[PBEsol] Lu3AuO6 (P-1): elastic Debye temperature θD = 369.8 K
[PBEsol] magnesium mercury zinc selenide (Mg₂HgZnSe₄) (P-4m2): elastic Debye temperature θD = 205.7 K
[PET-OMAD-S (machine-learned potential)] calcium tin selenide (Ca₃SnSe₄) (Pm-3m): elastic Debye temperature θD = 285.3 K
[PBEsol] PdCu₂In intermetallic (P4/mmm): elastic Debye temperature θD = 298.7 K
[HSE06] barium tin zinc antimonide (BaSnZnSb₂) (Cmc2₁): elastic Debye temperature θD = 201.4 K
[PBEsol] Sr2ZnO2ClBr (I4mm): elastic Debye temperature θD = 311.0 K
[PET-OMat-S (machine-learned potential)] In₄AlP₃Sb₂ (Imm2): elastic Debye temperature θD = 254.4 K
[PBEsol] AlPSe4 (I-4): elastic Debye temperature θD = 207.7 K
[PET-OMAD-S (machine-learned potential)] ZrSnTaSe4Te2 (Cm): elastic Debye temperature θD = 167.8 K
[HSE06] MgIrZn2 (P4/mmm): elastic Debye temperature θD = 316.5 K
[HISS] zinc indium selenide (P-42m): elastic Debye temperature θD = 228.9 K
[PBEsol] ScAuO2 (R-3m): elastic Debye temperature θD = 320.1 K
[vdW-DF3-opt2] Al₂NP (P-4m2): elastic Debye temperature θD = 649.7 K
[PET-OMat-S (machine-learned potential)] zirconium molybdenum silicide (ZrMoSi₂) (Pmc2₁): elastic Debye temperature θD = 469.9 K
[PBEsol] InGaBP₃ (P3m1): elastic Debye temperature θD = 412.1 K
[SG4] CaBi2ZrO6 (R-3): elastic Debye temperature θD = 349.0 K
[LDA] CaNbNO₂ (P4mm): elastic Debye temperature θD = 471.1 K
[PBEsol] HfTiMoNi intermetallic (P4mm): elastic Debye temperature θD = 313.6 K
[HSE06] Cr2In (I4/mmm): elastic Debye temperature θD = 491.6 K
[PBEsol] MgSc₂Cd intermetallic (P4/mmm): elastic Debye temperature θD = 329.9 K
[PBEsol] Ti₂CSb (R-3m): elastic Debye temperature θD = 350.9 K
[EAM (force field)] Ti₄Co₇Ni intermetallic (P2/m): elastic Debye temperature θD = 439.1 K
[HSE06] niobium titanium carbide (NbTiC₂) (Pmmn): elastic Debye temperature θD = 876.5 K
[r2SCAN] Zr₂TiAg intermetallic (P4/mmm): elastic Debye temperature θD = 310.2 K